{"formula": "SrGa4Se7", "sg": "Pmn21", "xc": "r²SCAN+rVV10", "average QTAIM charge of Sr [e]": 1.60, "average QTAIM charge of Ga [e]": 1.07, "average QTAIM charge of Se [e]": -0.84}